Relaxed structures from a DFT study of CH3O adsorbed on Ru(0001) precovered with 1.9 chd per nm²

They can include metastable forms and reference structures, such as a clean host or a free molecule. Learned potentials proposed many of the starting structures, and made any amorphous part.

A slab (C19H27ORu100), relaxed in rev-vdW-DF2 with the first 50 atoms held:
147
Lattice="13.5531 0 0 -6.7765 11.7373 0 0 0 22.5" pbc="T T F"
Ru 0 1.565 6
Ru 2.711 1.565 6
Ru 5.421 1.565 6
Ru 8.132 1.565 6
Ru 10.842 1.565 6
Ru -1.355 3.912 6
Ru 1.355 3.912 6
Ru 4.066 3.912 6
Ru 6.777 3.912 6
Ru 9.487 3.912 6
Ru -2.711 6.26 6
Ru 0 6.26 6
Ru 2.711 6.26 6
Ru 5.421 6.26 6
Ru 8.132 6.26 6
Ru -4.066 8.607 6
Ru -1.355 8.607 6
Ru 1.355 8.607 6
Ru 4.066 8.607 6
Ru 6.776 8.607 6
Ru -5.421 10.955 6
Ru -2.711 10.955 6
Ru 0 10.955 6
Ru 2.711 10.955 6
Ru 5.421 10.955 6
Ru 1.355 0.782 8.138
Ru 4.066 0.782 8.138
Ru 6.777 0.782 8.138
Ru 9.487 0.782 8.138
Ru 12.198 0.782 8.138
Ru 0 3.13 8.138
Ru 2.711 3.13 8.138
Ru 5.421 3.13 8.138
Ru 8.132 3.13 8.138
Ru 10.843 3.13 8.138
Ru -1.355 5.477 8.138
Ru 1.355 5.477 8.138
Ru 4.066 5.477 8.138
Ru 6.777 5.477 8.138
Ru 9.487 5.477 8.138
Ru -2.711 7.825 8.138
Ru 0 7.825 8.138
Ru 2.711 7.825 8.138
Ru 5.421 7.825 8.138
Ru 8.132 7.825 8.138
Ru -4.066 10.172 8.138
Ru -1.355 10.172 8.138
Ru 1.355 10.172 8.138
Ru 4.066 10.172 8.138
Ru 6.777 10.172 8.138
Ru 1.357 3.907 10.245
Ru 9.489 3.922 10.248
Ru 5.412 10.957 10.243
Ru -0.003 1.558 10.281
Ru 2.703 1.564 10.278
Ru 5.425 1.562 10.295
Ru 8.124 1.559 10.268
Ru 10.837 1.568 10.282
Ru -1.351 3.914 10.281
Ru 4.047 3.917 10.27
Ru 6.784 3.906 10.266
Ru 8.132 6.248 10.297
Ru -2.707 6.251 10.282
Ru -0.008 6.265 10.267
Ru 2.698 6.266 10.286
Ru 5.424 6.266 10.277
Ru -4.068 8.613 10.283
Ru -1.351 8.616 10.256
Ru 1.35 8.605 10.281
Ru 4.074 8.61 10.285
Ru 6.784 8.611 10.276
Ru -2.71 10.947 10.261
Ru -5.415 10.954 10.266
Ru -0.007 10.957 10.259
Ru 2.713 10.961 10.275
Ru 4.061 0.776 12.335
Ru 12.201 0.806 12.318
Ru -0.015 3.118 12.32
Ru 2.687 3.14 12.318
Ru 10.862 3.115 12.321
Ru 5.371 3.157 12.324
Ru 9.46 5.476 12.331
Ru -2.704 7.823 12.33
Ru 8.146 7.776 12.33
Ru 2.751 7.863 12.326
Ru 5.423 7.855 12.335
Ru 4.087 10.142 12.323
Ru -1.352 10.173 12.326
Ru 1.358 10.178 12.331
Ru 1.367 0.811 12.406
Ru 6.736 0.81 12.391
Ru 9.517 0.758 12.4
Ru 8.137 3.103 12.369
Ru -1.387 5.466 12.401
Ru 1.35 5.494 12.37
Ru 4.09 5.483 12.35
Ru 6.754 5.476 12.367
Ru 0.05 7.846 12.381
Ru -4.071 10.119 12.381
Ru 6.792 10.159 12.379
O 5.379 4.72 13.904
H 3.824 0.628 14.374
C 7.991 2.447 14.441
C 0.906 5.949 14.447
H -2.43 7.674 14.373
C 7.445 10.333 14.448
H 1.401 10.438 14.365
C 0.514 0.036 14.493
C 6.873 1.46 14.477
C 9.316 1.861 14.488
C -0.267 5.101 14.492
C 0.616 7.414 14.452
C -4.693 9.857 14.458
C 9.53 0.447 14.577
C 1.635 0.926 14.584
C -1.596 5.631 14.581
H 13.07 0.44 14.721
H 5.921 1.947 14.745
H 10.167 2.526 14.703
H -0.124 4.032 14.712
H 1.528 7.987 14.704
H -4.65 8.782 14.711
H 10.543 0.146 14.868
H 1.387 1.949 14.891
H -2.364 4.909 14.884
H 7.876 3.409 14.966
H 1.792 5.584 14.989
H 6.687 9.746 14.987
C 2.972 0.418 15.096
C -1.82 7.044 15.094
C 1.65 11.276 15.09
C 5.221 4.819 15.315
C 7.139 0.288 15.423
C -0.521 7.787 15.406
H -0.695 8.876 15.403
H -2.775 10.269 15.413
C -3.806 10.659 15.414
H -0.493 11.33 15.433
H 4.27 4.343 15.611
H 5.209 5.88 15.61
H 6.057 4.307 15.82
H 3.271 1.005 15.985
H -2.475 7.01 15.985
H 2.017 10.713 15.97
H -0.207 7.512 16.436
H -4.203 10.527 16.443
H 7.236 0.696 16.452

A slab (C19H27ORu100), relaxed in rev-vdW-DF2 with the first 50 atoms held:
147
Lattice="13.5531 0 0 -6.7765 11.7373 0 0 0 22.5" pbc="T T F"
Ru 0 1.565 6
Ru 2.711 1.565 6
Ru 5.421 1.565 6
Ru 8.132 1.565 6
Ru 10.842 1.565 6
Ru -1.355 3.912 6
Ru 1.355 3.912 6
Ru 4.066 3.912 6
Ru 6.777 3.912 6
Ru 9.487 3.912 6
Ru -2.711 6.26 6
Ru 0 6.26 6
Ru 2.711 6.26 6
Ru 5.421 6.26 6
Ru 8.132 6.26 6
Ru -4.066 8.607 6
Ru -1.355 8.607 6
Ru 1.355 8.607 6
Ru 4.066 8.607 6
Ru 6.776 8.607 6
Ru -5.421 10.955 6
Ru -2.711 10.955 6
Ru 0 10.955 6
Ru 2.711 10.955 6
Ru 5.421 10.955 6
Ru 1.355 0.782 8.138
Ru 4.066 0.782 8.138
Ru 6.777 0.782 8.138
Ru 9.487 0.782 8.138
Ru 12.198 0.782 8.138
Ru 0 3.13 8.138
Ru 2.711 3.13 8.138
Ru 5.421 3.13 8.138
Ru 8.132 3.13 8.138
Ru 10.843 3.13 8.138
Ru -1.355 5.477 8.138
Ru 1.355 5.477 8.138
Ru 4.066 5.477 8.138
Ru 6.777 5.477 8.138
Ru 9.487 5.477 8.138
Ru -2.711 7.825 8.138
Ru 0 7.825 8.138
Ru 2.711 7.825 8.138
Ru 5.421 7.825 8.138
Ru 8.132 7.825 8.138
Ru -4.066 10.172 8.138
Ru -1.355 10.172 8.138
Ru 1.355 10.172 8.138
Ru 4.066 10.172 8.138
Ru 6.777 10.172 8.138
Ru 1.35 3.913 10.249
Ru 0.022 1.555 10.277
Ru 2.705 1.558 10.281
Ru 5.434 1.57 10.275
Ru 8.134 1.572 10.255
Ru 10.845 1.571 10.284
Ru -1.357 3.905 10.255
Ru 4.07 3.915 10.274
Ru 6.787 3.92 10.262
Ru 9.494 3.919 10.265
Ru -2.708 6.249 10.283
Ru -0.009 6.255 10.281
Ru 2.711 6.26 10.279
Ru 5.412 6.259 10.262
Ru 8.133 6.255 10.275
Ru -4.075 8.613 10.288
Ru -1.349 8.608 10.281
Ru 1.354 8.614 10.285
Ru 4.064 8.62 10.266
Ru 6.766 8.622 10.277
Ru -5.418 10.944 10.263
Ru 2.695 10.949 10.293
Ru -2.708 10.957 10.275
Ru -0.005 10.965 10.26
Ru 5.41 10.951 10.251
Ru 4.095 0.845 12.307
Ru 9.495 0.813 12.32
Ru 12.194 0.79 12.313
Ru 0.054 3.127 12.305
Ru 2.729 3.146 12.327
Ru 8.118 3.15 12.309
Ru 10.86 3.144 12.332
Ru 5.415 3.157 12.319
Ru 4.018 5.449 12.331
Ru 1.379 5.471 12.329
Ru -2.688 7.85 12.328
Ru 0.037 7.779 12.318
Ru 2.717 7.804 12.327
Ru 8.119 7.823 12.293
Ru 4.07 10.14 12.319
Ru -1.352 10.156 12.342
Ru 1.404 0.788 12.441
Ru -1.323 5.449 12.442
Ru 6.731 5.502 12.367
Ru 5.414 7.781 12.355
Ru 1.35 10.135 12.446
Ru -4.004 10.19 12.352
Ru 6.78 0.849 12.484
Ru 9.485 5.53 12.465
Ru 6.742 10.169 12.465
O 6.419 6.872 14.006
H 9.68 0.927 14.246
H 12.025 0.928 14.244
H -2.717 8.101 14.24
C -0.013 10.499 14.336
C -5.008 11.143 14.332
C -2.322 4.449 14.384
C 6.418 0.172 14.515
H 11.446 3.373 14.547
C 9.847 4.878 14.529
H -0.839 9.767 14.486
C 7.479 10.159 14.504
H -3.961 10.773 14.462
C 1.519 0.801 14.615
C 7.457 1.152 14.596
C -1.249 5.394 14.611
C 9.543 6.274 14.574
C 1.333 10.049 14.619
C 6.122 10.604 14.579
H 9.105 4.138 14.845
H 7.749 9.15 14.833
H 5.41 0.412 14.864
H 2.394 1.397 14.898
H -0.287 4.953 14.895
H 8.531 6.535 14.89
H 1.434 8.997 14.909
H 5.396 9.862 14.927
C 12.604 0.298 15.001
C 8.855 0.72 15.009
H 7.152 2.138 14.958
C -2.937 7.263 14.991
H 4.854 6.021 15.106
C 5.808 6.558 15.256
C 0.282 1.096 15.435
H 0.06 2.176 15.412
C -1.615 6.623 15.416
H -0.799 7.364 15.37
H 3.228 10.665 15.44
C 2.177 10.994 15.446
H 11.866 0.277 15.825
H 9.2 1.382 15.827
H 6.488 5.92 15.848
H 5.611 7.492 15.812
H -3.338 7.885 15.815
H 0.504 0.84 16.492
H -1.705 6.318 16.48
H 1.831 10.927 16.498

A slab (C19H27ORu100), relaxed in rev-vdW-DF2 with the first 50 atoms held:
147
Lattice="13.5531 0 0 -6.7765 11.7373 0 0 0 22.5" pbc="T T F"
Ru 0 1.565 6
Ru 2.711 1.565 6
Ru 5.421 1.565 6
Ru 8.132 1.565 6
Ru 10.842 1.565 6
Ru -1.355 3.912 6
Ru 1.355 3.912 6
Ru 4.066 3.912 6
Ru 6.777 3.912 6
Ru 9.487 3.912 6
Ru -2.711 6.26 6
Ru 0 6.26 6
Ru 2.711 6.26 6
Ru 5.421 6.26 6
Ru 8.132 6.26 6
Ru -4.066 8.607 6
Ru -1.355 8.607 6
Ru 1.355 8.607 6
Ru 4.066 8.607 6
Ru 6.776 8.607 6
Ru -5.421 10.955 6
Ru -2.711 10.955 6
Ru 0 10.955 6
Ru 2.711 10.955 6
Ru 5.421 10.955 6
Ru 1.355 0.782 8.138
Ru 4.066 0.782 8.138
Ru 6.777 0.782 8.138
Ru 9.487 0.782 8.138
Ru 12.198 0.782 8.138
Ru 0 3.13 8.138
Ru 2.711 3.13 8.138
Ru 5.421 3.13 8.138
Ru 8.132 3.13 8.138
Ru 10.843 3.13 8.138
Ru -1.355 5.477 8.138
Ru 1.355 5.477 8.138
Ru 4.066 5.477 8.138
Ru 6.777 5.477 8.138
Ru 9.487 5.477 8.138
Ru -2.711 7.825 8.138
Ru 0 7.825 8.138
Ru 2.711 7.825 8.138
Ru 5.421 7.825 8.138
Ru 8.132 7.825 8.138
Ru -4.066 10.172 8.138
Ru -1.355 10.172 8.138
Ru 1.355 10.172 8.138
Ru 4.066 10.172 8.138
Ru 6.777 10.172 8.138
Ru 6.788 3.916 10.249
Ru 2.711 6.258 10.244
Ru 0.019 1.554 10.279
Ru 2.705 1.558 10.28
Ru 5.433 1.568 10.274
Ru 8.131 1.574 10.251
Ru 10.843 1.572 10.286
Ru -1.363 3.902 10.255
Ru 1.344 3.917 10.258
Ru 4.076 3.923 10.281
Ru 9.494 3.92 10.265
Ru -2.71 6.249 10.283
Ru -0.008 6.247 10.293
Ru 5.416 6.254 10.281
Ru 8.134 6.266 10.282
Ru -4.077 8.615 10.27
Ru -1.354 8.61 10.278
Ru 1.358 8.617 10.291
Ru 4.061 8.619 10.266
Ru 6.779 8.619 10.284
Ru -5.42 10.944 10.261
Ru 2.696 10.949 10.288
Ru -2.712 10.957 10.273
Ru -0.005 10.965 10.261
Ru 5.414 10.951 10.256
Ru 4.093 0.845 12.306
Ru 9.493 0.812 12.319
Ru 12.192 0.792 12.316
Ru 0.047 3.134 12.309
Ru 2.731 3.11 12.316
Ru 8.112 3.149 12.309
Ru 10.855 3.136 12.34
Ru 5.415 3.166 12.326
Ru 1.376 5.461 12.35
Ru 6.739 5.472 12.328
Ru -0.018 7.808 12.306
Ru 2.725 7.811 12.349
Ru 5.441 7.823 12.319
Ru 8.086 7.804 12.319
Ru -2.697 7.852 12.322
Ru 4.06 10.143 12.32
Ru -4.019 10.188 12.345
Ru -1.364 10.153 12.343
Ru 1.4 0.793 12.443
Ru -1.331 5.458 12.44
Ru 4.076 5.476 12.376
Ru 1.344 10.136 12.45
Ru 6.776 0.846 12.478
Ru 9.456 5.537 12.47
Ru 6.728 10.152 12.485
O 2.704 6.257 13.865
H 9.669 0.932 14.246
H 12.011 0.932 14.242
H -2.779 8.117 14.241
C -0.036 10.523 14.337
C -4.996 11.196 14.335
C -2.436 4.471 14.381
C 6.403 0.197 14.515
H 11.314 3.387 14.529
C 9.742 4.914 14.539
H -0.866 9.795 14.486
C 7.502 10.199 14.518
H -3.948 10.838 14.474
C 1.511 0.852 14.612
C 7.448 1.17 14.591
C -1.344 5.394 14.608
C 9.455 6.316 14.58
C 1.308 10.065 14.619
C 6.139 10.624 14.598
H 8.99 4.182 14.848
H 5.394 0.444 14.859
H 2.378 1.461 14.895
H 7.149 2.161 14.947
H -0.395 4.927 14.901
H 8.446 6.582 14.911
H 1.397 9.013 14.916
H 7.79 9.204 14.869
C 12.602 0.318 15.004
C 8.843 0.731 15.008
C -3.007 7.287 14.997
H 5.428 9.875 14.96
C 2.698 6.235 15.289
C 0.269 1.137 15.428
H 0.03 2.215 15.393
C -1.695 6.625 15.42
H -0.872 7.361 15.375
H 3.208 10.672 15.438
C 2.158 11.005 15.447
H 2.744 5.19 15.636
H 1.771 6.707 15.659
H 3.574 6.79 15.664
H 11.865 0.296 15.829
H 9.19 1.393 15.825
H -3.394 7.916 15.822
H 0.495 0.897 16.488
H -1.79 6.317 16.483
H 1.813 10.94 16.501
